Mo$_3$AsP$_2$ (space group R32), R32 order with 58% unlike pairs
functional: PET-MAD-S 1.6 (machine-learned potential)
configurational energy relative to the ordered R32 structure containing 67% unlike pairs: -10.41 meV/atom

Ba$_2$SrCu$_3$As$_3$ (space group R32), R32 order with 42% unlike pairs
functional: TM
remark: doubtful: it includes the strain energy of another functional's geometry
configurational energy relative to the ordered R32 structure containing 67% unlike pairs: -4.583 meV/atom